Simulation summary

Compound	System	Theory	Remark	Core-level Hf 4f7/2 binding-energy shift (relative to the substrate's own line) [eV]
bare monoclinic HfO2(001)	surface Hf atom (bonded to 5 O, and to Cl of the adsorbate; 0.9 Å below the adsorbate-free surface's top heavy atom; one of 2 alike) beside reacted TiCl4 (split into Cl3Ti (on Hf and O) and Cl (on Hf)), coverage 0.95 per nm²	HSE06 ΔSCF on r2SCAN+rVV10 geometries	its lab check passed, but had no case like this; the surface is metastable, as it has a lower form; other products may be lower; less sure for a transition metal in a compound	-0.15